Compound & Theory & TS Cu···I distance (bond cleavage) [Å] & I-Al bond length in the transition state (forming bond) [Å] & Magnitude of the TS imaginary frequency with the slab atoms held fixed [cm^-1] & net adsorbate charge at the transition state from Bader analysis [e] & ZPE(TS) − ZPE(reactant state) [eV] \\
\hline
reaction CuI* + Al* → AlI* + Cu* on Al/Cu-terminated θ-CuAl2(101) & rev-vdW-DF2 & 3.11 & 2.81 & 29 & -0.79 & -0.01 \\